Simulation summary

Formula & Case & Functional & Remark & Result \\
\hline
aminated monoclinic HfO2(001), with 3.8 bridging NH2 and 3.8 bridging OH per nm² & reaction N-H* + MoO2Cl2 → N-MoO2Cl* + HCl (first ligand exchange), 1.06 nm² cell & HSE06-D3(BJ)//r²SCAN+rVV10 & r2SCAN+rVV10 missed its lab check on barriers; a higher saddle may lie on the way; a lower path may exist; the path ends above the lowest product, and the step's own rise may be far lower & energetic span δE, max(E_j − E_i) with state j after state i, desorption included 2.09 eV \\
outward N migration at ferromagnetic Ni(111) & 2.1 N atoms/nm², from its most stable site up to 2.15 Å deep to that on the surface & r²SCAN+rVV10 on rescaled rev-vdW-DF2 geometries & the same calculation in rev-vdW-DF2 missed its lab check & overall activation energy (no ZPE) 0.49 eV \\
β-Si3N4(0001) surface with 6.0 NH2/nm² and 6.0 NH/nm² & reaction N-H* + Hf(OMe)4 → N-Hf(OMe)3* + MeOH (first ligand exchange), 1.50 nm² cell & rev-vdW-DF2//r²SCAN+rVV10 & r2SCAN+rVV10 missed its lab check on barriers; the path ends above the lowest product, and the step's own rise may be far lower & energetic span δE, max(E_j − E_i) with state j after state i, desorption included 1.20 eV \\
Pd(111) with 1.0×10¹⁴ cm⁻² Br adsorbed on the terrace & etch step *Pd + *Br → PdBr(g) (the Pd is an adatom, and takes Br from the terrace), 1.05 nm² cell & RPBE//r²SCAN+rVV10 & not checked against measurements; a higher saddle may lie on the way; its electronic state is in doubt; the open-shell product is less sure & highest overall barrier between any state and a later state, with the desorption step counted 2.07 eV \\